RuTi (space group Pm-3m), nickel diffusion via vacancies, on Ti's site, paired with a vacancy of Ti
functional: r²SCAN
q_Bader(Ni) at the transition state: -0.02 e
magnetic moment of Ni at the transition state: 1.10 μ_B
transition-state relaxation volume: -4.4 Å3
closest Ni-Ru contact in the saddle-point configuration: 2.66 Å
closest Ni-Ti contact in the saddle-point configuration: 2.96 Å

iridium monosilicide (IrSi) (space group Pnma), nickel diffusion via vacancies, on Si's site, paired with a vacancy of Si, axes b < a < c
functional: r²SCAN
net atomic charge of Ni from Bader analysis, lowest-energy state: 0.27 e
Ni magnetic moment in the lowest-energy configuration: 0.82 μ_B
ground-state relaxation volume: -4.1 Å3
shortest Ni-Si distance in the lowest-energy state: 2.49 Å
shortest Ni-Ir distance in the lowest-energy state: 2.50 Å

interstitial Ni in amorphous ZrSiO4, charge 0, mean over cells
functional: r²SCAN
remark: a learned potential made the glass
Bader charge of nickel (Ni) at the saddle point of the diffusion hop: 0.33 e
total spin moment at the transition state (TS) of the hop: 0.0 μ_B
NN distance of Ni (migration transition state, TS): 2.00 Å
host strain energy at the saddle point of the hop: 0.67 eV

bare Pnma-NiSi(010) (shortest cell edge along b), surface Ni atom (bonded to 4 Si, and to Zr of the adsorbate; 0.1 Å below the adsorbate-free surface's top heavy atom) beside intact adsorbed Zr(NMe2)4, coverage 0.44 per nm²
functional: r2SCAN on r2SCAN+rVV10 geometries
remark: the thin slab distorts; the surface is metastable, as it has a lower form; partly dissociated, with a bond stretched by over 18%
ground-state partial charge on Ni from Bader analysis: -0.70 e
Ni Bader charge (core-hole state, incl. hole charge): -0.28 e

an extra Ni atom in amorphous As2Se3, charge -1, mean over cells' lowest sites
functional: r²SCAN
remark: a learned potential made the glass; the guest binds to a flaw of the glass in some cells
QB(Ni): 0.23 e
total magnetization: 1 μ_B

titanium monosilicide (TiSi) (space group Pnma), nickel atom occupying a titanium lattice site (Ni_Ti)
functional: r²SCAN
net Bader charge of nickel: -0.10 e
μ(Ni): 0 μ_B
trace of the relaxation volume tensor: -3.4 Å3
d_min(Ni-Si): 2.42 Å
d_min(Ni-Ti): 3.11 Å